Simulation summary

We ran HSE on a Ni substitutional on Ru (Ni_Ru) in MgRuFeP₂ in I-4m2, #119 (1/5 substitution) and found that its mean density of states in a window of roughly ±0.4 eV centred on EF is 0.272 states/eV per atom.
We ran GGA-PBEsol on a slab cut parallel to the (010) plane of RuPdO₄ (approximately 10 Å in thickness, {110}-oriented with respect to the parent tetragonal axes) and found that its a-axis length is 3.138 Å, its length of lattice vector b is 6.326 Å, its avg. NN distance rNN is 1.944 Å and its thickness between the outermost atoms is 8.723 Å.
When a Sr substitutional on Ti (Sr_Ti) in TiS₂ in I4₁/amd, #141 (1/8 substitution) is calculated with WC (remark: doubtful), the net spin magnetic moment per cell is 0.000 μB.
When CrNi₇ in Fm-3m, #225 is calculated with GGA-PBEsol, the mean density of states in a window of roughly ±0.4 eV centred on EF is 1.562 states/eV per atom, the DOS spin polarization near EF is -7.24 % and the largest on-site spin moment is 1.886 μB.
When Ir₃Cu₂ (0001) in R-3m, #166 (10.7 Å thick film) is calculated with BEEF-vdW, the mean density of states in a window of roughly ±0.2 eV centred on EF is 1.611 states/eV per atom.
When a Sc substitutional on Zr (Sc_Zr) (14-fold site) in Zr₃Pt₅ in P4/mmm, #123 (1/12 substitution) is calculated with r²SCAN, the mean density of states in a window of roughly ±0.4 eV centred on EF is 0.438 states/eV per atom.
We ran r²SCAN+rVV10 on P substituting for N (next to 1 Ga and 3 In) in InGaNAs in Cm (1 in 8) and found that its mean density of states in a window of roughly ±0.4 eV centred on EF is 0.119 states/eV per atom.
When the (111) surface of CuSn2 in Fm-3m (18.5 Å film) is calculated with OFR2 (remark: doubtful: it includes the strain energy of another functional's geometry), the surface energy is 0.56 J/m^2.
We ran r²SCAN+D3(BJ) on the (11-20) surface of InAl3P3Sb in R3m (10.1 Å film) and found that its IP is 5.19 eV.
When a neutral O vacancy (6-fold site) in Mg6AlO8 in Fm-3m (60-atom cell, from the pure elements) is calculated with r²SCAN (remark: doubtful), the defect formation enthalpy ΔHf is 1.96 eV.
We ran GGA-PBEsol on CaGaI₃ in C2/m, #12 and found that its calculated energy gap is 2.77 eV.
We ran r²SCAN on SnGe₃ in Cmcm, #63 and found that its mean density of states in a window of roughly ±0.2 eV centred on EF is 0.023 states/eV per atom.